{"formula": "CaMg2CdTe3Se", "sg": "No. 71", "xc": "PET-MAD-S 1.6 (machine-learned potential)", "modulus of rigidity (Hill average) [GPa]": 28.11, "E_VRH [GPa]": 70.53, "ω_max(Γ) of the simulation cell [1/cm]": 219.9, "Poisson's ratio ν_H in the Hill approximation": 0.255, "speed of sound (longitudinal, polycrystalline) [km/s]": 4.104, "transverse elastic wave velocity in the polycrystal [km/s]": 2.355}
{"formula": "Zn3SiGe2P6", "sg": "No. 5", "xc": "MACE-MPA-0 (machine-learned potential)", "modulus of rigidity (Hill average) [GPa]": 35.30, "E_VRH [GPa]": 91.71, "ω_max(Γ) of the simulation cell [1/cm]": 401.5, "energy of mixing ΔE_mix (reference states: ZnGeP2 and ZnSiP2, both in space group P-4m2) [meV per atom]": -3.130, "Poisson's ratio ν_H in the Hill approximation": 0.299, "speed of sound (longitudinal, polycrystalline) [km/s]": 5.701}